Simulation summary

AM05 gives ScTiCu4GeAl (P4/mmm) an energy of formation of -0.32 eV/atom.
DFT (PBEsol) gives Mg4ZnS5 (R-3m) a lowest optical phonon at the zone centre (negative if imaginary) of 76.07 cm⁻¹, a mean electronic relative permittivity of 6.189, a long-wavelength refractive index (mean over directions) of 2.488 and a birefringence (extraordinary less ordinary index) of -0.035.
hybrid DFT (HSE06) gives BiAl2PTe4 (P2/m) a density of states within about 0.2 eV of the Fermi level of 0.320 states/eV per atom.
DFT (r2SCAN) predicts that Ru3Sb (P63/mmc) has a density of states within about 0.2 eV of the Fermi level of 1.507 states/eV per atom.
DFT (PBEsol) gives Cd3STe2 (P-3m1) (on the lattice of Ca3STe2) a density of states within about 0.2 eV of the Fermi level of 0.395 states/eV per atom.
PET-OMAD-S+D3(BJ) (machine-learned potential) predicts that the magnesium scandium hafnium oxide MgSc2HfO6 (R-3) (remark: without LO-TO splitting) has a top optical phonon of 666 cm-1.
DFT (r2SCAN) predicts that Sc2InN3 (I4/mmm) (remark: without LO-TO splitting) has a top optical phonon of 588 cm-1.
PBEsol+D3(BJ) predicts that Zn5Ag3Al4 intermetallic (Cm) has a calculated band gap of 0.00 eV.
MACE-MPA-0 (machine-learned potential) predicts that the rubidium sodium silver oxide RbNa2AgO2 (Pnnm) (remark: without LO-TO splitting) has a top optical phonon of 526 cm-1.
DFT (PBEsol) predicts that TiAg3LiSeS3 (R3m) has a calculated band gap of 1.41 eV.
DFT (PBEsol) predicts that Al7GaN4Sb4 (R3m) has a volume of 16.9 Å³/atom.
DFT (r2SCAN) gives FeCu4S4 (I-42m) (at 1.5 GPa) (remark: without LO-TO splitting) a top optical phonon of 381 cm-1.
r2SCAN+D3(BJ) gives antifluorite Li2Te (Fm-3m) (-1.5% biaxial strain in the (001) plane) an energy relative to the unstrained cell of 1.816 meV/atom and a mean in-plane stress, positive in tension of -0.885 GPa.
hybrid DFT (HSE06) gives Ta4MnCo intermetallic (I422) (remark: without LO-TO splitting) a top optical phonon of 360 cm-1.
PET-OMat-S (machine-learned potential) gives AgCoIn2Bi2 intermetallic (F222) a shear modulus (Hill average) of 16.51 GPa, a Young's modulus (Hill average) of 45.49 GPa, a Poisson's ratio (Hill average) of 0.378, a longitudinal speed of sound in a polycrystal of 2.928 km/s, a transverse speed of sound in a polycrystal of 1.297 km/s and an elastic Debye temperature of 153.3 K.
DFT (r2SCAN) gives InBa2O3F (P4/nmm) (+1% biaxial strain in the (001) plane) a volume of 17.5 Å³/atom.
PET-OMAD-S (machine-learned potential) predicts that SbAsBi6 (R3m) has an energy of formation of 0.02 eV/atom.
PET-OMAD-S (machine-learned potential) gives Al3N2P (I-4m2) an elastic constant C44 of 92.99 GPa, a Poisson's ratio (Hill average) of 0.297, a Vickers hardness (empirical estimate) of 10.17 GPa, a longitudinal speed of sound in a polycrystal of 8.915 km/s, a transverse speed of sound in a polycrystal of 4.793 km/s and an elastic Debye temperature of 674.0 K.
DD-r2SCANH predicts that ZnMg4S2Te2Se (Cm) has a calculated band gap of 3.58 eV.
SevenNet-0 (machine-learned potential) predicts that Ti4TaCN4 (P3m1) (remark: without LO-TO splitting) has a top optical phonon of 593 cm-1.
DFT (r2SCAN) predicts that Hg6S3Se2Te (P3m1) (remark: without LO-TO splitting) has a top optical phonon of 265 cm-1.
DFT (r2SCAN) predicts that the magnesium copper phosphide MgCuP (F-43m) (remark: without LO-TO splitting) has a top optical phonon of 334 cm-1.
PET-OMAD-S (machine-learned potential) gives the magnesium zinc oxide Mg6ZnO7 (I4/mmm) (+0.8% biaxial strain in the (110) plane) a mean lattice thermal conductivity at 300 K of 16.86 W/(m K), a lattice thermal conductivity across the c axis at 300 K of 20.23 W/(m K) and a mean lattice thermal conductivity at 300 K with a single isotope of each element of 17.72 W/(m K).
PET-OMAD-S (machine-learned potential) predicts that Si2Ge3 (R3m) has an energy of formation of 0.01 eV/atom.